Calculated properties

Task: estimate the PBEsol result for the (110) face of TiMoRe2 [#225] (t_film = 4.4 Å) (remark: doubtful: it includes the strain energy of another functional's geometry).
Answer: specific surface energy 3.28 J m⁻²